{"formula": "CdSnPSb", "sg": "R3m, rhombohedral", "xc": "GGA-PBEsol", "cell length a [Å]": 4.375, "length of lattice vector c [Å]": 21.66, "mass density [g/cc]": 5.327, "mean nearest-neighbour distance [Å]": 2.622, "shortest center-to-vertex distance in the P coordination polyhedron [Å]": 2.547, "longest P bond length in the first coordination shell [Å]": 2.674}
{"formula": "GeBiSbS4", "case": "nanosheet", "xc": "GGA-PBEsol", "remark": "doubtful: the gap is so narrow that the bands may be crossed or inverted", "theoretical minimum direct energy gap [eV]": 0.454}